According to r²SCAN, Ag2(HF)2(HF2)F2 in C2/c, monoclinic has a m_e*[010] of 3.9 m_e and a m_e* (3° from [001]) of 22 m_e.
At the r2SCAN+rVV10 level, LaAc5P6 in C2/m, monoclinic shows an electron m* at 4° relative to [10−1] of 0.19 m_e and an electron effective mass perpendicular to that direction of 0.18 m_e.
According to r2SCAN+U, CaFeP2O7 in P21/c has an electron m* at 4° relative to [101] of 37 m_e.
At the r2SCAN+rVV10 level, C30H26F8S2 in P-1, triclinic shows an electron effective mass along a of 1.4 m_e.
At the r2SCAN+rVV10 level, Ba2ZrSe4 in P21/m shows an electron effective mass in a direction tilted 2 degrees from the perpendicular to the ab plane of 0.56 m_e, a m_e*[010] of 0.76 m_e and an effective electron mass at 2° to the a direction of 1.3 m_e.
At the r²SCAN level, KNaTeO3·3H2O in P31c, trigonal shows an electron mass m* in the basal (ab) plane of 1.9 m_e and an effective electron mass in the c direction of 1.1 m_e.
At the r2SCAN+U+rVV10 level, FrTlMnCl4 in P2_1/m, monoclinic shows an electron effective mass along a of 0.59 m_e, a m_e*[010] of 0.62 m_e and an electron effective mass perpendicular to the ab plane of 30 m_e.
At the r2SCAN+rVV10 level, TaI2Br2 in Immm, orthorhombic shows an effective electron mass in the c direction of 1.2 m_e, an electron effective mass along a of 2.2 m_e and a m_e*[010] of 3.1 m_e.
At the r2SCAN+rVV10 level, C3H5NO2SZn in P2_12_12_1, orthorhombic shows an electron effective mass along a of 1.3 m_e, an effective electron mass in the c direction of 2.4 m_e and a m_e*[010] of 3.5 m_e.
According to r2SCAN+U, WO(PO4) in Pna2_1, orthorhombic has an effective electron mass in the c direction of 0.37 m_e.
According to r2SCAN+rVV10, KCeSiS4 in P2_1/m, monoclinic has a m_e*[010] of 15 m_e and an electron effective mass along a of 17 m_e.
At the r2SCAN+rVV10 level, C16H12O3 in P2_1, monoclinic shows a m_e*[010] of 0.94 m_e and an effective electron mass at 10° to the a direction of 46 m_e.
According to r2SCAN+U, CuNiCr2O8 in C2/m, monoclinic has a m_e*[010] of 4.5 m_e, an electron effective mass in a direction tilted 37 degrees from the perpendicular to the ab plane of 4.9 m_e and an effective electron mass at 37° to the a direction of 7.3 m_e.
At the r²SCAN level, La6RhGe2S14 in P1, triclinic shows an effective electron mass at 6° to the a* axis of 1.8 m_e, a m_e* at 2° from b of 2.1 m_e and an electron effective mass in a direction tilted 7 degrees from the perpendicular to the ab plane of 7.5 m_e.
According to r²SCAN, Sr3Ga2P4 in C2/c has a m_e*[010] of 0.35 m_e, an effective electron mass at 9° to the a* axis of 0.67 m_e and a m_e* (9° from [001]) of 0.82 m_e.
According to r2SCAN+rVV10, PbHg2S2I2 in P4/mbm, tetragonal has an electron mass m* in the basal (ab) plane of 0.28 m_e and an effective electron mass in the c direction of 0.43 m_e.
According to r²SCAN, Na2PbUO6 in R3, rhombohedral has an electron mass m* in the basal (ab) plane of 3.2 m_e and an effective electron mass in the c direction of 1.1 m_e.
At the r²SCAN level, Zn4OF6 in P6_3mc, hexagonal shows an electron mass m* in the basal (ab) plane of 0.37 m_e and an effective electron mass in the c direction of 0.39 m_e.
According to r2SCAN+rVV10, C14H19IN2 in P-1, triclinic has an electron m* at 14° relative to [110] of 7.5 m_e, an electron m* at 19° relative to [1−10] of 14 m_e and an electron effective mass in a direction tilted 18 degrees from the perpendicular to the ab plane of 33 m_e.
At the r2SCAN+rVV10 level, K2Tb2US6 in C2/m, monoclinic shows an effective electron mass at 2° to the a direction of 13 m_e and a m_e*[010] of 26 m_e.
At the r2SCAN+rVV10 level, C4H8Cl3GaO in P2_1/m, monoclinic shows a m_e*[010] of 0.90 m_e, an effective electron mass at 10° to the a* axis of 1.3 m_e and a m_e* (10° from [001]) of 2.0 m_e.
According to r2SCAN+rVV10, TlHg2AlBr4 in P1, triclinic has an electron m* at 10° relative to [1−10] of 0.36 m_e, an electron m* at 23° relative to [111] of 1.2 m_e and an electron m* at 16° relative to [11−1] of 1.9 m_e.
According to r2SCAN+rVV10, C10H20N2O6 in P21/c has a m_e*[010] of 9.2 m_e.
According to r2SCAN+rVV10, C36H34CoN2O6 in P-1 has an electron m* at 22° relative to [110] of 1.3 m_e, an electron m* at 12° relative to [1−10] of 3.2 m_e and an electron effective mass perpendicular to the ab plane of 37 m_e.